First-principles data

Q: What does ωB97X-D3(BJ) give for gaseous PtMe3⁻ (singlet, anion of: trimethylplatinum)?
A: The Hirshfeld charge on Pt is 0.09 e, the least positive Hirshfeld charge on one methyl ligand is -0.44 e and the most positive methyl ligand charge (Hirshfeld) is -0.21 e.

Task: estimate the ωB97X-D3(BJ) result for gaseous Pt(CO)2(NH3)⁻ (doublet, in loosely held pieces, anion of: amminedicarbonylplatinum).
Answer: Hirshfeld charge on Pt -0.24 e and spin population (Hirshfeld) of the platinum atom 0.17

Task: estimate the ωB97X-D3(BJ) result for gaseous Pt(OAc)2 (name: bis(acetato)platinum).
Answer: Hirshfeld charge on Pt 0.35 e and Hirshfeld charge on each acetato ligand -0.17 e

Q: What does ωB97X-D3(BJ) give for gaseous PtH⁻ (singlet, anion of: platinum monohydride)?
A: The Hirshfeld charge on Pt is -0.85 e and the Hirshfeld charge on H is -0.15 e.

Task: estimate the ωB97X-D3(BJ) result for gaseous PtCl2 (name: platinum dichloride).
Answer: Hirshfeld charge on Pt 0.28 e, Hirshfeld charge q(Cl) per atom -0.14 e, spin population (Hirshfeld) of the platinum atom 1.29 and Hirshfeld spin population on each Cl atom 0.35

Q: What does ωB97X-D3(BJ) give for gaseous PtS⁺ (quartet, cation of: platinum monosulfide)?
A: The Hirshfeld charge on Pt is 0.69 e, the Hirshfeld charge on S is 0.31 e, the spin population (Hirshfeld) of the platinum atom is 1.39 and the spin population (Hirshfeld) of the sulfur atom is 1.61.

Task: estimate the ωB97X-D3(BJ) result for gaseous PtBr2(CO)⁺ (doublet, cation of: dibromo(carbonyl)platinum).
Answer: Hirshfeld charge on Pt 0.54 e, Hirshfeld charge q(Br) per atom 0.10 e, Hirshfeld fragment charge of CO 0.26 e, spin population (Hirshfeld) of the platinum atom 0.34, Hirshfeld spin population on each Br atom 0.34 and Hirshfeld spin population of the CO ligand -0.01

Q: What does ωB97X-D3(BJ) give for gaseous Pt(CO)4 (name: tetracarbonylplatinum)?
A: The Hirshfeld charge on Pt is 0.18 e and the q_Hirshfeld per CO ligand is -0.04 e.

Task: estimate the ωB97X-D3(BJ) result for gaseous Pt(O2CH)2⁻ (doublet, rearranged, anion of: bis(formato)platinum).
Answer: Hirshfeld charge on Pt 0.17 e and spin population (Hirshfeld) of the platinum atom 0.90

Task: estimate the ωB97X-D3(BJ) result for gaseous PtMe2⁻ (doublet, anion of: dimethylplatinum).
Answer: Hirshfeld charge on Pt -0.18 e, sum of Hirshfeld atomic charges within each CH3 ligand -0.41 e, spin population (Hirshfeld) of the platinum atom 0.73 and Hirshfeld spin population on each methyl ligand 0.14

Q: What does ωB97X-D3(BJ) give for gaseous Pt(CO)2(SMe2)⁻ (doublet, anion of: dicarbonyl(dimethyl sulfide)platinum)?
A: The Hirshfeld charge on Pt is -0.16 e, the q_Hirshfeld per CO ligand is -0.40 e, the Hirshfeld charge on the dimethyl sulfide ligand is -0.04 e, the spin population (Hirshfeld) of the platinum atom is 0.21, the Hirshfeld spin population per carbonyl ligand (minimum value) is 0.31 and the highest Hirshfeld spin population on one carbonyl ligand is 0.34.

Task: estimate the ωB97X-D3(BJ) result for gaseous Pt(OH)2⁻ (doublet, anion of: dihydroxoplatinum).
Answer: Hirshfeld charge on Pt -0.21 e, Hirshfeld partial charge of each hydroxide ligand -0.40 e, spin population (Hirshfeld) of the platinum atom 0.75 and Hirshfeld spin population on each OH ligand 0.12

Q: What does ωB97X-D3(BJ) give for gaseous PtCl(CO)2⁺ (singlet, cation of: dicarbonylchloroplatinum)?
A: The Hirshfeld charge on Pt is 0.57 e, the Hirshfeld charge on Cl is -0.07 e, the lowest Hirshfeld charge on any carbonyl ligand is 0.23 e and the most positive stockholder (Hirshfeld) charge on a single carbon monoxide ligand is 0.27 e.

Q: What does ωB97X-D3(BJ) give for gaseous Pt(acac)2 (name: bis(acetylacetonato)platinum)?
A: The Hirshfeld charge on Pt is 0.34 e and the Hirshfeld charge on each acetylacetonato ligand is -0.17 e.